Relaxed structures from a DFT study of MoO2Cl2 adsorbed on bare ZrN(100)

They can include metastable forms and reference structures, such as a clean host or a free molecule. Learned potentials proposed many of the starting structures, and made any amorphous part.

A slab (Cl2MoN52O2Zr52), relaxed in r2SCAN+rVV10 with the first 52 atoms held:
109
Lattice="11.6696 0 0 0 11.6696 0 0 0 28" pbc="T T F"
N 0 0 5
Zr 2.244 0.449 5
N 4.488 0.898 5
Zr 6.732 1.347 5
N 8.977 1.795 5
Zr 11.221 2.244 5
N 1.795 2.693 5
Zr 4.04 3.142 5
N 6.284 3.591 5
Zr 8.528 4.04 5
N 10.772 4.488 5
Zr 1.347 4.937 5
N 3.591 5.386 5
Zr 5.835 5.835 5
N 8.079 6.284 5
Zr 10.323 6.732 5
N 0.898 7.181 5
Zr 3.142 7.63 5
N 5.386 8.079 5
Zr 7.63 8.528 5
N 9.874 8.977 5
Zr 0.449 9.425 5
N 2.693 9.874 5
Zr 4.937 10.323 5
N 7.181 10.772 5
Zr 9.425 11.221 5
Zr 0 0 7.289
N 2.244 0.449 7.289
Zr 4.488 0.898 7.289
N 6.732 1.347 7.289
Zr 8.977 1.795 7.289
N 11.221 2.244 7.289
Zr 1.795 2.693 7.289
N 4.04 3.142 7.289
Zr 6.284 3.591 7.289
N 8.528 4.04 7.289
Zr 10.772 4.488 7.289
N 1.347 4.937 7.289
Zr 3.591 5.386 7.289
N 5.835 5.835 7.289
Zr 8.079 6.284 7.289
N 10.323 6.732 7.289
Zr 0.898 7.181 7.289
N 3.142 7.63 7.289
Zr 5.386 8.079 7.289
N 7.63 8.528 7.289
Zr 9.874 8.977 7.289
N 0.449 9.425 7.289
Zr 2.693 9.874 7.289
N 4.937 10.323 7.289
Zr 7.181 10.772 7.289
N 9.425 11.221 7.289
Zr 2.224 0.445 9.568
N 4.493 0.897 9.633
Zr 6.763 1.326 9.558
N 8.974 1.802 9.63
Zr 11.204 2.218 9.556
N 1.783 2.687 9.62
Zr 4.043 3.146 9.582
N 6.29 3.578 9.622
Zr 8.534 4.016 9.569
N 10.771 4.483 9.628
Zr 1.349 4.934 9.584
N 3.592 5.386 9.59
Zr 5.832 5.839 9.582
N 8.08 6.288 9.634
Zr 10.32 6.748 9.565
N 0.893 7.192 9.612
Zr 3.138 7.628 9.584
N 5.395 8.085 9.613
Zr 7.642 8.559 9.563
Zr 0.423 9.438 9.566
N 2.69 9.875 9.631
Zr 4.959 10.329 9.567
N 7.176 10.77 9.633
N 9.873 8.978 9.652
Zr 9.421 11.225 9.656
N 11.667 11.668 9.651
Zr 4.483 0.907 11.774
N 6.696 1.363 11.811
N 11.236 2.271 11.818
Zr 1.804 2.704 11.77
Zr 6.275 3.601 11.772
Zr 10.778 4.494 11.772
Zr 3.59 5.386 11.768
Zr 8.07 6.281 11.775
Zr 0.917 7.168 11.769
Zr 5.371 8.06 11.768
N 7.621 8.508 11.832
N 0.465 9.42 11.841
Zr 2.69 9.868 11.775
N 9.422 11.18 11.814
N 2.269 0.45 11.851
N 4.044 3.134 11.918
N 8.525 4.063 11.867
N 1.342 4.932 11.921
N 5.84 5.837 11.919
N 10.326 6.714 11.854
N 3.138 7.634 11.922
N 4.928 10.32 11.872
Zr 0 0.007 11.971
Zr 8.996 1.8 12.038
Zr 9.893 8.949 11.956
Zr 7.163 10.76 12.061
Mo 9.289 11.447 13.9
O 7.472 10.882 14.038
O 8.994 1.612 14.083
Cl 0.054 0.126 14.525
Cl 9.875 8.98 14.501

A slab (Cl2MoN52O2Zr52), relaxed in rev-vdW-DF2 with the first 52 atoms held:
109
Lattice="11.6754 0 0 0 11.6754 0 0 0 28.014" pbc="T T F"
N 0 0 5.003
Zr 2.245 0.449 5.003
N 4.49 0.898 5.003
Zr 6.735 1.348 5.003
N 8.982 1.796 5.003
Zr 11.227 2.245 5.003
N 1.796 2.694 5.003
Zr 4.042 3.144 5.003
N 6.287 3.593 5.003
Zr 8.532 4.042 5.003
N 10.777 4.49 5.003
Zr 1.348 4.939 5.003
N 3.593 5.389 5.003
Zr 5.838 5.838 5.003
N 8.083 6.287 5.003
Zr 10.328 6.735 5.003
N 0.898 7.185 5.003
Zr 3.144 7.634 5.003
N 5.389 8.083 5.003
Zr 7.634 8.532 5.003
N 9.879 8.982 5.003
Zr 0.449 9.43 5.003
N 2.694 9.879 5.003
Zr 4.939 10.328 5.003
N 7.185 10.777 5.003
Zr 9.43 11.227 5.003
Zr 0 0 7.293
N 2.245 0.449 7.293
Zr 4.49 0.898 7.293
N 6.735 1.348 7.293
Zr 8.982 1.796 7.293
N 11.227 2.245 7.293
Zr 1.796 2.694 7.293
N 4.042 3.144 7.293
Zr 6.287 3.593 7.293
N 8.532 4.042 7.293
Zr 10.777 4.49 7.293
N 1.348 4.939 7.293
Zr 3.593 5.389 7.293
N 5.838 5.838 7.293
Zr 8.083 6.287 7.293
N 10.328 6.735 7.293
Zr 0.898 7.185 7.293
N 3.144 7.634 7.293
Zr 5.389 8.083 7.293
N 7.634 8.532 7.293
Zr 9.879 8.982 7.293
N 0.449 9.43 7.293
Zr 2.694 9.879 7.293
N 4.939 10.328 7.293
Zr 7.185 10.777 7.293
N 9.43 11.227 7.293
Zr 2.228 0.445 9.573
N 4.495 0.898 9.631
Zr 6.764 1.331 9.562
N 8.98 1.804 9.632
Zr 11.211 2.221 9.564
N 1.787 2.69 9.621
Zr 4.045 3.146 9.583
N 6.291 3.583 9.624
Zr 8.537 4.02 9.573
N 10.776 4.487 9.627
Zr 1.349 4.937 9.584
N 3.593 5.389 9.601
Zr 5.835 5.842 9.583
N 8.084 6.291 9.632
Zr 10.325 6.753 9.573
N 0.894 7.193 9.616
Zr 3.139 7.632 9.583
N 5.396 8.087 9.618
Zr 7.646 8.559 9.566
N 9.878 8.983 9.645
Zr 0.424 9.442 9.572
N 2.692 9.879 9.629
Zr 4.96 10.333 9.573
N 7.177 10.776 9.631
N -0.001 11.674 9.645
Zr 9.427 11.228 9.678
Zr 4.487 0.903 11.778
N 6.701 1.367 11.821
N 11.24 2.267 11.834
Zr 1.805 2.706 11.775
Zr 6.276 3.601 11.777
Zr 10.785 4.497 11.776
Zr 3.591 5.389 11.776
Zr 8.077 6.284 11.778
Zr 0.911 7.176 11.775
Zr 5.377 8.069 11.775
N 7.622 8.509 11.838
Zr 2.696 9.872 11.778
N 9.445 11.213 11.84
N 2.267 0.451 11.862
N 4.045 3.14 11.917
N 8.531 4.061 11.877
N 1.347 4.937 11.919
N 5.84 5.84 11.917
N 10.334 6.715 11.862
N 3.141 7.634 11.919
N 0.465 9.421 11.853
N 4.924 10.322 11.877
Zr 0.025 0.004 11.953
Zr 8.988 1.817 12.02
Zr 9.889 8.955 11.953
Zr 7.167 10.762 12.024
Mo 9.219 11.378 13.899
O 8.988 1.556 14.069
O 7.42 10.862 14.068
Cl 0.012 0.067 14.515
Cl 9.83 8.951 14.513

A slab (Cl2MoN52O2Zr52), relaxed in vdW-DF2 with the first 52 atoms held:
109
Lattice="11.9497 0 0 0 11.9497 0 0 0 28.672" pbc="T T F"
N 0 0 5.12
Zr 2.298 0.46 5.12
N 4.596 0.92 5.12
Zr 6.894 1.379 5.12
N 9.192 1.838 5.12
Zr 11.49 2.298 5.12
N 1.838 2.758 5.12
Zr 4.137 3.217 5.12
N 6.435 3.677 5.12
Zr 8.733 4.137 5.12
N 11.03 4.596 5.12
Zr 1.379 5.056 5.12
N 3.677 5.515 5.12
Zr 5.975 5.975 5.12
N 8.273 6.435 5.12
Zr 10.571 6.894 5.12
N 0.92 7.353 5.12
Zr 3.217 7.813 5.12
N 5.515 8.273 5.12
Zr 7.813 8.733 5.12
N 10.111 9.192 5.12
Zr 0.46 9.651 5.12
N 2.758 10.111 5.12
Zr 5.056 10.571 5.12
N 7.353 11.03 5.12
Zr 9.651 11.49 5.12
Zr 0 0 7.464
N 2.298 0.46 7.464
Zr 4.596 0.92 7.464
N 6.894 1.379 7.464
Zr 9.192 1.838 7.464
N 11.49 2.298 7.464
Zr 1.838 2.758 7.464
N 4.137 3.217 7.464
Zr 6.435 3.677 7.464
N 8.733 4.137 7.464
Zr 11.03 4.596 7.464
N 1.379 5.056 7.464
Zr 3.677 5.515 7.464
N 5.975 5.975 7.464
Zr 8.273 6.435 7.464
N 10.571 6.894 7.464
Zr 0.92 7.353 7.464
N 3.217 7.813 7.464
Zr 5.515 8.273 7.464
N 7.813 8.733 7.464
Zr 10.111 9.192 7.464
N 0.46 9.651 7.464
Zr 2.758 10.111 7.464
N 5.056 10.571 7.464
Zr 7.353 11.03 7.464
N 9.651 11.49 7.464
Zr 2.27 0.456 9.802
Zr 6.934 1.351 9.796
Zr 11.467 2.262 9.792
Zr 4.141 3.223 9.808
Zr 8.739 4.106 9.8
Zr 1.384 5.051 9.812
N 3.678 5.516 9.834
Zr 5.97 5.98 9.808
Zr 10.568 6.914 9.794
Zr 3.213 7.811 9.812
Zr 7.83 8.774 9.803
Zr 0.425 9.671 9.805
Zr 5.085 10.579 9.798
N 4.599 0.919 9.879
N 9.19 1.842 9.869
N 1.825 2.752 9.866
N 6.442 3.663 9.87
N 11.03 4.592 9.874
N 8.274 6.437 9.881
N 0.915 7.365 9.855
N 5.526 8.281 9.858
N 10.11 9.194 9.895
N 2.755 10.113 9.879
N 7.351 11.028 9.866
Zr 9.647 11.495 9.91
N 11.944 11.946 9.893
N 2.325 0.462 12.124
Zr 4.585 0.934 12.064
N 6.851 1.396 12.08
N 11.506 2.329 12.088
Zr 1.846 2.774 12.062
Zr 6.426 3.687 12.065
N 8.727 4.17 12.138
Zr 11.036 4.61 12.062
Zr 3.679 5.515 12.062
Zr 8.257 6.425 12.065
N 10.573 6.878 12.128
Zr 0.951 7.338 12.059
Zr 5.498 8.249 12.061
N 7.804 8.715 12.109
N 0.476 9.65 12.117
Zr 2.756 10.106 12.066
N 5.055 10.57 12.149
N 9.648 11.414 12.123
N 4.139 3.209 12.186
N 1.377 5.051 12.19
N 5.979 5.976 12.188
N 3.216 7.816 12.192
Zr 0.003 0.017 12.287
Zr 10.143 9.13 12.256
Zr 9.218 1.859 12.353
Zr 7.313 11.018 12.403
Mo 9.53 11.833 14.275
O 7.67 11.178 14.374
O 9.202 1.732 14.461
Cl 10.144 9.201 14.838
Cl 0.091 0.186 14.894
